Simulation summary

compound; space group; theory; length of lattice vector a [angstrom]; unit cell dimension b [angstrom]; cell length c [angstrom]
zirconium manganese germanide (Zr2Mn3Ge); Ama2; PBE; 8.232; 8.781; 5.000